DFT results

According to TASK on r2SCAN geometries, Al-doped 4H-SiC (P6₃mc, 3.0×10²¹ cm⁻³, 6.25% of Si sites substituted) (periodic array of neutral dopants, site beside 4 C (hexagonal), at the undoped r2SCAN lattice, site symmetry 3m, no spin-orbit coupling) (remark: the same calculation in HSE06 missed its lab check; another form is close in energy, and other methods may prefer it) has a calculated carrier-induced bandgap shift at matched hole density (undoped host, uniform neutralising background) of 0.078 eV, a m*_opt (undoped host + jellium, same hole concentration) of 1.09 m_e and an unscreened plasma frequency ħω_p (undoped host, same hole density, compensating jellium) of 1.96 eV.
According to r2SCAN meta-GGA, hydrogen-doped P6₃mc ZnO with 2.08% substitution on the oxygen sublattice (8.8×10²⁰ dopant atoms/cm³) (periodic array of neutral dopants, at the undoped r2SCAN lattice, site symmetry 3m, no spin-orbit coupling) (remark: the same calculation in HSE06 missed its lab check; another form is close in energy, and other methods may prefer it) has a calculated bandgap shift of the undoped host with the same number of added electrons and a uniform compensating background of -0.018 eV, a shift of the absorption edge to higher energy in the dopant-free host with the same number of extra electrons in jellium of 1.162 eV, an optical mass m_opt with the donors replaced by host atoms and jellium at the same free-electron count of 0.437 m_e and an intraband plasma frequency of the pure host at equal electron doping with a homogeneous neutralizing background of 1.67 eV.
According to TASK on r2SCAN geometries, In-doped SiGe (F-43m, 7.3×10²⁰ cm⁻³, 3.12% of Ge sites substituted) (ordered alloy, periodic array of neutral dopants, at the undoped r2SCAN lattice, no spin-orbit coupling) (remark: the same calculation in HSE06 missed its lab check) has a calculated carrier-induced bandgap shift at matched hole density (undoped host, uniform neutralising background) of 0.018 eV, a m*_opt (undoped host + jellium, same hole concentration) of 0.294 m_e and an unscreened plasma frequency ħω_p (undoped host, same hole density, compensating jellium) of 1.85 eV.
According to r2SCAN meta-GGA, GaN (hexagonal, P63mc) with 6.25% Be occupancy on the Ga site (2.7×10²¹ cm⁻³) (periodic array of neutral dopants, at the undoped r2SCAN lattice, no spin-orbit coupling) (remark: the same calculation in HSE06 missed its lab check) has a calculated carrier-induced bandgap shift at matched hole density (undoped host, uniform neutralising background) of 0.066 eV, an increase in the optical gap ΔEg,opt (undoped host, equal hole density in jellium) of 0.554 eV, a m*_opt (undoped host + jellium, same hole concentration) of 1.45 m_e and an unscreened plasma frequency ħω_p (undoped host, same hole density, compensating jellium) of 1.61 eV.
At the r2SCAN meta-GGA level, B-doped 4H-SiC (P6₃mc, 1.3×10²¹ cm⁻³, 2.78% of Si sites substituted) (periodic array of neutral dopants, site beside 4 C (hexagonal), at the undoped r2SCAN lattice, site symmetry 3m, no spin-orbit coupling) (remark: the same calculation in HSE06 missed its lab check; another form is close in energy, and other methods may prefer it) shows a calculated carrier-induced bandgap shift at matched hole density (undoped host, uniform neutralising background) of 0.033 eV, a m*_opt (undoped host + jellium, same hole concentration) of 1.07 m_e and an unscreened plasma frequency ħω_p (undoped host, same hole density, compensating jellium) of 1.31 eV.
At the r2SCAN meta-GGA level, heavily bismuth-doped germanium (Fd-3m, 3.12% of sites substituted, 1.4×10²¹ cm⁻³) (periodic array of neutral dopants, at the undoped r2SCAN lattice, no spin-orbit coupling, conduction band edge taken at L) (remark: the same calculation in HSE06 missed its lab check; the band edge that is followed isn't the host's outermost in this method) shows a calculated bandgap shift of the undoped host with the same number of added electrons and a uniform compensating background of -0.012 eV.
According to TASK on r2SCAN geometries, SnO2 (P42/mnm) doped on the O site at an atomic ratio Cl/(Cl+O) of 3.12% (1.7×10²¹ cm⁻³) (periodic array of neutral dopants, at the undoped r2SCAN lattice, site symmetry mm2, no spin-orbit coupling) (remark: the same calculation in HSE06 missed its lab check; another form is close in energy, and other methods may prefer it) has a calculated bandgap shift of the undoped host with the same number of added electrons and a uniform compensating background of -0.030 eV, a shift of the absorption edge to higher energy in the dopant-free host with the same number of extra electrons in jellium of 1.717 eV, an optical mass m_opt with the donors replaced by host atoms and jellium at the same free-electron count of 0.456 m_e and an intraband plasma frequency of the pure host at equal electron doping with a homogeneous neutralizing background of 2.28 eV.
According to HSE06 on r2SCAN geometries, Si3Ge (P-4m2) with B on 3.12% of the Ge sites (3.8×10²⁰ cm⁻³) (ordered alloy, periodic array of neutral dopants, at the undoped r2SCAN lattice, no spin-orbit coupling) (remark: this method missed its lab check) has a calculated carrier-induced bandgap shift at matched hole density (undoped host, uniform neutralising background) of -0.011 eV, a m*_opt (undoped host + jellium, same hole concentration) of 0.328 m_e and an unscreened plasma frequency ħω_p (undoped host, same hole density, compensating jellium) of 1.26 eV.
At the LAK on r2SCAN+rVV10 geometries level, tantalum-doped 2H-WSe2 (P63/mmc) at a doping level of 3.2×10²⁰ atoms/cm³ (2% W-site substitution) (bulk layered crystal, periodic array of neutral dopants, at the undoped r2SCAN+rVV10 lattice, no spin-orbit coupling) (remark: the same calculation in HSE06 missed its lab check) shows a calculated carrier-induced bandgap shift at matched hole density (undoped host, uniform neutralising background) of 0.001 eV.
According to LAK on r2SCAN+rVV10 geometries, 2H-WSe2 (P63/mmc) with Nb on 2% of the W sites (3.2×10²⁰ cm⁻³) (bulk layered crystal, periodic array of neutral dopants, at the undoped r2SCAN+rVV10 lattice, no spin-orbit coupling) (remark: the same calculation in HSE06 missed its lab check) has a calculated carrier-induced bandgap shift at matched hole density (undoped host, uniform neutralising background) of 0.001 eV.
According to LAK on r2SCAN geometries, Ge (Fd-3m) with Tl on 1.56% of the Ge sites (6.8×10²⁰ cm⁻³) (periodic array of neutral dopants, at the undoped r2SCAN lattice, no spin-orbit coupling, conduction band edge taken at L) (remark: the same calculation in HSE06 missed its lab check) has a calculated carrier-induced bandgap shift at matched hole density (undoped host, uniform neutralising background) of 0.003 eV, an increase in the optical gap ΔEg,opt (undoped host, equal hole density in jellium) of 0.592 eV, a m*_opt (undoped host + jellium, same hole concentration) of 0.297 m_e and an unscreened plasma frequency ħω_p (undoped host, same hole density, compensating jellium) of 1.78 eV.
At the TASK on r2SCAN geometries level, 3C-SiC (F-43m) at a substitutional B doping level of 4.5×10²⁰/cm³ (0.926% of Si sites) (periodic array of neutral dopants, at the undoped r2SCAN lattice, no spin-orbit coupling) (remark: the same calculation in HSE06 missed its lab check) shows a calculated carrier-induced bandgap shift at matched hole density (undoped host, uniform neutralising background) of 0.012 eV, a m*_opt (undoped host + jellium, same hole concentration) of 0.650 m_e and an unscreened plasma frequency ħω_p (undoped host, same hole density, compensating jellium) of 0.975 eV.
At the r2SCAN meta-GGA level, GaAs (F-43m) with Zn on 6.25% of the Ga sites (1.4×10²¹ cm⁻³) (periodic array of neutral dopants, at the undoped r2SCAN lattice, no spin-orbit coupling) (remark: the same calculation in HSE06 missed its lab check) shows a calculated carrier-induced bandgap shift at matched hole density (undoped host, uniform neutralising background) of 0.012 eV, an increase in the optical gap ΔEg,opt (undoped host, equal hole density in jellium) of 0.650 eV, a m*_opt (undoped host + jellium, same hole concentration) of 0.439 m_e and an unscreened plasma frequency ħω_p (undoped host, same hole density, compensating jellium) of 2.08 eV.
According to TASK on r2SCAN geometries, InGaZnO4 (R3m) with Sc on 25% of the Zn sites (3.1×10²¹ cm⁻³) (crystal with Ga and Zn in separate layers, periodic array of neutral dopants, at the undoped r2SCAN lattice, no spin-orbit coupling) (remark: the same calculation in HSE06 missed its lab check) has a calculated bandgap shift of the undoped host with the same number of added electrons and a uniform compensating background of -0.074 eV, a shift of the absorption edge to higher energy in the dopant-free host with the same number of extra electrons in jellium of 1.866 eV, an optical mass m_opt with the donors replaced by host atoms and jellium at the same free-electron count of 0.649 m_e and an intraband plasma frequency of the pure host at equal electron doping with a homogeneous neutralizing background of 2.55 eV.
According to HSE06 on r2SCAN geometries, InAs (F-43m) at 6.25% Ge occupancy of the As site (1.1×10²¹ Ge atoms per cm³) (periodic array of neutral dopants, at the undoped r2SCAN+rVV10 lattice, no spin-orbit coupling) (remark: this method missed its lab check) has a calculated carrier-induced bandgap shift at matched hole density (undoped host, uniform neutralising background) of -0.011 eV, an increase in the optical gap ΔEg,opt (undoped host, equal hole density in jellium) of 0.585 eV, a m*_opt (undoped host + jellium, same hole concentration) of 0.478 m_e and an unscreened plasma frequency ħω_p (undoped host, same hole density, compensating jellium) of 1.79 eV.
At the TASK on r2SCAN geometries level, GaAs (F-43m) with Sn on 3.7% of the Ga sites (8.1×10²⁰ cm⁻³) (periodic array of neutral dopants, at the undoped r2SCAN lattice, no spin-orbit coupling) (remark: the same calculation in HSE06 missed its lab check) shows a calculated bandgap shift of the undoped host with the same number of added electrons and a uniform compensating background of -0.015 eV.